Simulation summary

## H2* → 2 H* on I-precovered Mo(321) (6.3 I/nm²), 1.11 nm² cell
rev-vdW-DF2 results
remark: getting through the layer probably has a higher barrier; the saddle is mainly another motion than the bond's breaking
hydrogen–hydrogen distance in the transition structure (bond being broken): 0.88 Å
TS imaginary mode frequency with a frozen slab (absolute value): 199 cm⁻¹
net charge on the adsorbate at the saddle point (Bader partitioning): -0.17 e
change in forward activation energy on including zero-point energy: 0.06 eV

## solid Y(ptac)3(bipy), molecular crystal, space group P-1, 2 formula units per primitive cell, hypothetical packing copied from the Er analogue
PBE0-D4//rev-vdW-DF2 results
remark: the same calculation in rev-vdW-DF2 missed its lab check on differences between like compounds
sublimation energy excluding zero-point and thermal contributions: 181.6 kJ mol⁻¹
ΔH_sub(298 K) estimated as ΔE_static − 2RT: 176.7 kJ mol⁻¹
D4 vdW part of the vibrationless sublimation energy: 186.4 kJ mol⁻¹

## reaction Pt(CH3)2(CO)2* → Pt(CH3)(CO)2* + CH3* on Si-terminated PtSi(011) (axes b < a < c) precovered with 5.7 I per nm², 1.58 nm² cell
harmonic transition-state theory on RPBE//rev-vdW-DF2 results
remark: the surface itself rearranges; the layer rearranges into a higher form than its reference, and a lower one may exist; may be too fast, as any rise to the separated fragments isn't counted; the reactant is unbound in this method, so this means little
log10(kf/s⁻¹) at 200 °C: -24.6
log10(kf/s⁻¹) at 300 °C: -18.3
log10(kf/s⁻¹) at 400 °C: -13.9

## aqueous Sc-O scission with F⁻ as the etching species (Sc(OH)F(H2O)-OSc(OH)2(H2O) cluster for Sc2O3), 3 further explicit waters, etchant at 1 mol/L, an alternative to the lowest path found, a path on which the metal first binds the new group
LC-ωPBE-D3(BJ)/SMD//B3LYP-D4 results
remark: this method missed its lab check; the metal has fewer neighbors than in many solids, so may react far more easily than its film; the metal may hold too few waters; ωB97M-V's barriers on metals are below measured ones; forms with a further bridge, which can be much lower, were left out
free energy of activation ΔG_act (25 °C, max. rise from reactants or any prior minimum): 35.9 kJ mol⁻¹

## gaseous Ir(hfac)(cod), name: (1,5-cyclooctadiene)(hexafluoroacetylacetonato)iridium
binary-encounter-Bethe (BEB) theory on G0W0 levels//ωB97X-D3(BJ) results
remark: not checked against measurements
electron-impact ionization rate constant (Maxwellian EEDF, Te = 2 eV): 1.6e-15 m³/s
electron-impact ionization rate constant (Maxwellian EEDF, Te = 3 eV): 1e-14 m³/s
electron-impact ionization rate constant (Maxwellian EEDF, Te = 5 eV): 6e-14 m³/s
electron-impact ionization rate constant (Maxwellian EEDF, Te = 10 eV): 3e-13 m³/s

## reaction Al(CH3)* → Al* + CH3* on Al-terminated Al3Ta(110) precovered with 9.3 C per nm², 1.4 nm² cell
harmonic transition-state theory on r²SCAN+rVV10//rev-vdW-DF2 results
remark: the same calculation in rev-vdW-DF2 missed its lab check on clean surfaces' barriers; the surface itself rearranges; the layer rearranges into a lower form than its reference; the layer has a lower arrangement that the search missed; counts from the reactant's rearranged layer; the top may be too high, as its layer is in a higher form than the reactant's; the search may have missed a lower arrangement of the layer; may include a further rebuilding of the surface
log10(kf/s⁻¹) at 200 °C: 13.0
log10(kf/s⁻¹) at 300 °C: 13.1
log10(kf/s⁻¹) at 400 °C: 13.1

## InP(110) slab, initially bare, with I surface coverage of 1.4 atoms per square nanometre, reaction HI(g) → I(surface) + 1/2 H2(g), 1.47 nm² cell
rev-vdW-DF2//r²SCAN+rVV10 results
remark: r2SCAN+rVV10 missed its lab check on metals
ΔEr averaged over coverage from 0 to this value: -1.08 eV

## substitutional Cl on the O site in amorphous In-Zn-O (In:Zn = 2:1), charge +1, as a chloride ion, with Cl bonded to Zn at 2.34 Å, Zn at 2.53 Å, In at 2.58 Å, In at 2.63 Å
r2SCAN results
remark: a learned potential made the glass
largest harmonic vibrational wavenumber with only the defect atoms free to move: 298 cm⁻¹
Bader charge on that Cl atom: -0.66 e

## one Pb atom on a free-standing octahedral (1T) SnS2 monolayer missing one S atom from its upper face
HSE06+rVV10 on r²SCAN+rVV10 geometries results
remark: not checked against measurements
permeation barrier through the sheet from the upper side, relative to the adsorption site where the atom lands: 2.05 eV
activation energy for passing through the sheet from below, starting from the landing site: 1.98 eV

## amorphous Hf2Si2O5N2, reaction Si-N + H2 → Si-H + H-N of one molecule with one Si-N bond, at one 1.71 Å bond picked for a low transition state, with the attacked Si bonded to 2 O and 2 N, and the leaving N to 1 Si and 3 Hf at angles of 84°, 123° and 134° to the bond
r²SCAN on r²SCAN+rVV10 geometries results
remark: not checked against measurements; a learned potential made the glass; the search is unsure in glasses with a metal
E(pre-reaction complex) − E(empty glass) − E(free molecule): 0.19 eV

## an extra Sn atom in amorphous SiOCN with 11% H, charge +1, Fermi level at mid-gap, mean over cells' lowest sites
r²SCAN+rVV10 on r²SCAN geometries results
remark: not checked against measurements; the glass is a bond-switching model
solution energy relative to bulk Sn: 2.10 eV
formation energy with μ_Sn set to the energy of an isolated Sn atom: -1.28 eV

## polar orthorhombic HfO2 (space group Pca2_1) with 6.25% of the cations replaced by La and 6.25% by P, stress-free, one quasi-random Hf28La2P2O64 cell, uniform polarization reversal through the tetragonal structure
r²SCAN+rVV10 results
remark: the polar phase is strongly distorted; the tetragonal structure is no minimum here, so the path may pass by others
average anion displacement during polarization switching, measured against the cations: 0.401 Å
path-averaged Z* per anion: -1.92 e